a shorted capacitor of wurtzite Al0.86Sc0.14N (0001) between Ta-ended TaN(111) electrodes, 8 cation planes thick, ordered alloy with zigzag chains of the rarer cation, rock-salt TaN strained to fit the film, abrupt single-domain model, at the interface that the polarization points toward by r2SCAN+rVV10 (remark: not checked against measurements; an electrode reconstructed) → number of contacts per unit area between film Al and electrode Ta atoms 16.4 per nm², d_min(Al_film–Ta_electrode) 2.84 angstrom, average length of interfacial contacts between Al atoms of the film and Ta atoms of the electrode 3.04 angstrom, number of contacts per unit area between film Sc and electrode Ta atoms 4.9 per nm², d_min(Sc_film–Ta_electrode) 2.95 angstrom, average length of interfacial contacts between Sc atoms of the film and Ta atoms of the electrode 3.26 angstrom